Simulation summary

CuCrS$_{2}$ (copper chromium sulfide) (#160), +3% isotropic strain within the (0001) plane
functional: DFT (LDA)
minimum optical phonon frequency ω$_{min}$ at the Γ point (imaginary modes negative): 81.84 cm⁻¹